Calculated properties

With r2SCAN meta-GGA, we obtain for ordered Mg0.25Zn0.75Te (space group I-42m) a ΔEf of -0.68 eV atom⁻¹.

Calculations on a film of ScSe(100) on Ba2ZnO3(001) with r2SCAN+rVV10 yield a minimum distance across the interface d_min of 1.93 Å and an interface dipole of 1.90 eV.

Calculations on the ZnPS3/WSe2 vdW heterojunction with HSE06 with r2SCAN's spin-orbit shift yield a calculated bandgap of the bottom layer of 1.72 eV and a calculated bandgap of the top layer of 3.43 eV.

Calculations on amorphous Al0.6Pr0.4O1.5 on GaN with dielectric-dependent PBE0 (remark: a learned potential made the glass; 4f levels left out) yield a calculated band gap of the dielectric of 6.18 eV.

Calculations on TiAl3(101) on MgSb2O6(100) with r2SCAN+rVV10 with HSE06 band edges (remark: this method failed a lab check: a barrier's change between two metals on one substrate) yield an electron barrier height of -0.320 eV and a hole barrier height of 3.59 eV.

With r2SCAN+rVV10, we obtain for a film of Ti2AlN(0001) on hexagonal MoS2(0001) a minimum distance across the interface d_min of 2.38 Å and an interface dipole of -0.145 eV.

With r2SCAN+rVV10, we obtain for a film of WC(10-10) on CuAl(001) an interface separation energy of 3.64 J/m^2, a minimum distance across the interface d_min of 2.08 Å and a contact potential difference (CPD) of 1.47 eV.

Calculations on CdCN2(01-12) grown on KErTe2(10-11) with r2SCAN+rVV10 with HSE06 band edges (remark: 4f levels left out) yield a valence band step from the substrate to the film of -0.511 eV and a conduction band step from the substrate to the film of 1.44 eV.

Calculations on Fm-3m CaS(100) on P4mm BaTiO3(100) with r2SCAN+rVV10 yield an interface separation energy of 1.78 J/m^2, a minimum distance across the interface d_min of 2.43 Å and an interface dipole of -0.266 eV.

Calculations on Ge(100) grown on CaZrO3(010) with r2SCAN+rVV10 with HSE06 band edges yield a valence band step from the substrate to the film of 3.70 eV and a conduction band step from the substrate to the film of -1.26 eV.

Calculations on a film of MgV2O6(001) on rhombohedral Al2O3(01-12) with r2SCAN+rVV10 yield an interface separation energy of 1.33 J/m^2, a minimum distance across the interface d_min of 1.81 Å and an interface dipole of -0.798 eV.

Calculations on BaTi/HfO2 with r2SCAN with HSE06 band edges (remark: a learned potential made the glass; doubtful) yield a hole barrier height of 4.63 eV.

Calculations on I4/mmm TiGa3(101) on R-3m HgIn(01-12) with r2SCAN+rVV10 yield an interface separation energy of 1.76 J/m^2, a minimum distance across the interface d_min of 2.96 Å and a contact potential difference (CPD) of 0.400 eV.

With r2SCAN+rVV10, we obtain for I-4 Cu2ZnSnS4(100) on Pm-3m SrTiO3(100) an interface separation energy of 0.462 J/m^2, a minimum distance across the interface d_min of 1.67 Å and an interface dipole of 0.939 eV.

Calculations on Al3Ta/HfO2 with r2SCAN meta-GGA (remark: a learned potential made the glass; this method failed a lab check: effective work function on HfO₂) yield a WF_eff of 3.57 eV.

With r2SCAN+rVV10 with HSE06 band edges, we obtain for the PtTeSe/PtTeS vdW heterojunction (remark: this method failed a lab check: barrier for holes) a valence band step from the top layer to the bottom layer of -0.668 eV.